compound	system	method	remark	result
isolated slab with 6 metal-atom layers built from bulk P21/c Hf0.5Zr0.5O2 in the (001) orientation	Hf and Zr in alternate planes, 2×1 cell, bare, doped with 2 Y for Hf and 1 O vacancy per 53 Å² cell, dopants in the middle layers	one-shot HSE06 on r2SCAN+rVV10 orbitals and geometries	not checked against measurements	energy to dissolve bixbyite Y2O3 in the host and precipitate monoclinic HfO2 0.625 eV per Y
unsupported 6-cation-layer (001) slab cleaved from ferroelectric o-ZrO2 (Pca21)	polar axis c, 1×2 cell, with 2 × (OH⁻ added on the positive face and H⁺ added on the negative face), doped with 2 Y for Zr and 1 O vacancy per 53 Å² cell, dopants in the outermost cation layer at the polarization's positive face	LDA on r2SCAN+rVV10 geometries	not checked against measurements; includes a lasting rearrangement of the host	energy to dissolve bixbyite Y2O3 in the host and precipitate monoclinic ZrO2 -0.219 eV per Y